{"compound": "magnesium aluminum silicide (MgAlSi)", "space_group": "Pnma", "system": "(001) slab", "method": "the study of adsorption in BEEF-vdW (on RPBE's structures)", "BEEF-vdW ensemble uncertainty in the H adsorption energy [eV]": 0.13, "BEEF-vdW ensemble standard deviation of the CO adsorption energy [eV]": 0.12, "BEEF-vdW ensemble uncertainty in the adsorption energy difference between H and CO [eV]": 0.07}
{"compound": "tungsten boride (W3B2)", "space_group": "Fddd", "system": "(001) slab, slab: large", "method": "the study of adsorption in BEEF-vdW (on RPBE's structures)", "BEEF-vdW ensemble uncertainty in the H adsorption energy [eV]": 0.10, "BEEF-vdW ensemble standard deviation of the OH adsorption energy [eV]": 0.30, "BEEF-vdW ensemble uncertainty in the adsorption energy difference between H and OH [eV]": 0.38}
{"compound": "Bi2Se", "space_group": "P-3m1", "system": "(0001) surface", "method": "the study of adsorption in BEEF-vdW (on RPBE's structures)", "BEEF-vdW ensemble uncertainty in the H adsorption energy [eV]": 0.16}
{"compound": "Ir3Ge7-type molybdenum antimonide(211) surface", "method": "the study of adsorption in BEEF-vdW (on RPBE's structures)", "BEEF-vdW ensemble uncertainty in the H adsorption energy [eV]": 0.08, "BEEF-vdW ensemble uncertainty in the Cl adsorption energy [eV]": 0.12, "Bayesian error estimate (BEEF-vdW) for the difference in hydrogen and chlorine adsorption energies [eV]": 0.11}
{"compound": "Ca3LaPd4 intermetallic", "space_group": "P4/mmm", "system": "(104) slab", "method": "the study of adsorption in BEEF-vdW (on RPBE's structures)", "BEEF-vdW ensemble uncertainty in the H adsorption energy [eV]": 0.08}
{"compound": "Ti6C3N2H", "space_group": "C2/m", "system": "(131) surface, slab: large", "method": "the study of adsorption in BEEF-vdW (on RPBE's structures)", "BEEF-vdW ensemble uncertainty in the H adsorption energy [eV]": 0.10}
{"compound": "lutetium platinum germanide (LuPt2Ge)", "space_group": "Pnma", "system": "(201) slab, slab: large", "method": "the study of adsorption in BEEF-vdW (on RPBE's structures)", "BEEF-vdW ensemble uncertainty in the H adsorption energy [eV]": 0.15, "BEEF-vdW ensemble standard deviation of the OOH adsorption energy [eV]": 0.38, "BEEF-vdW ensemble uncertainty in the adsorption energy difference between H and OOH [eV]": 0.47}
{"compound": "Zr3BeO", "space_group": "Cmcm", "system": "(010) surface", "method": "the study of adsorption in BEEF-vdW (on RPBE's structures)", "BEEF-vdW ensemble uncertainty in the H adsorption energy [eV]": 0.08}